Calculated properties

Formula, Space group, Case, Theory, Remark, Result, experimental value
SnNa2BrI3, I4mm, at 1.5 GPa, N12, -, hole mass (harmonic mean over directions) 0.111 m_e, -
ordered Mg0.25Cd0.25Zn0.5O, Cmmm, -, vdW-DF-cx, doubtful, hole mass (harmonic mean over directions) 0.822 m_e, -
Sc2Pb2O5, P4/mmm, on the lattice of Ba2Sc2O5, r2SCAN+rVV10, -, hole mass (harmonic mean over directions) 0.735 m_e, -
MgZn3Se2Te2, Pmm2, -, TASK, -, hole mass (harmonic mean over directions) 0.430 m_e, -
KTiSe2, C2/c, on the lattice of RbTiSe2, GGA-PBEsol, doubtful: the gap is so narrow that the bands may be inverted, hole mass (harmonic mean over directions) 2.820 m_e, -
Zn4Cd2S5Te, P3, on the lattice of Mg2Zn4S5Te, r²SCAN, -, hole mass (harmonic mean over directions) 0.427 m_e, -
hexagonal GaP, -, +1.5% shear strain between [1-100] and [0001], GLLB-SC, -, hole mass (harmonic mean over directions) 0.299 m_e, unstrained GaP (F-43m): hole mass = 0.5 m_e (mean value)
HgAgRbTe2, I-4m2, -, r²SCAN, -, hole mass (harmonic mean over directions) 0.971 m_e, -
CuSrTeF, P4/nmm, -, r2SCAN+D3(BJ), -, hole mass (harmonic mean over directions) 0.542 m_e, -
PtZr2S2Se4, P3m1, -, MS-PBEl, -, hole mass (harmonic mean over directions) 0.286 m_e, -
TiSiO4, I41/a, +1.5% uniaxial strain along [110], TASK, doubtful, hole mass (harmonic mean over directions) 1.582 m_e, -
InSeS, P2_1/c, -, GGA-PBEsol, -, hole mass (harmonic mean over directions) 0.750 m_e, -
NbSr3N3, Cmcm, on the lattice of Ca3NbN3, vdW-DF-cx, doubtful, hole mass (harmonic mean over directions) 1.414 m_e, -
UNiCu4, F-43m, -, r²SCAN, doubtful: the gap is so narrow that the bands may be inverted, hole mass (harmonic mean over directions) 0.665 m_e, -
AlIn2PAs2, P3m1, at 3 GPa, SCAN, -, hole mass (harmonic mean over directions) 0.180 m_e, -
B6NP5, Pmm2, +1.5% biaxial strain in the (001) plane, r2SCAN+D4, -, hole mass (harmonic mean over directions) 0.286 m_e; median energy of the optical transitions 6.605 eV, -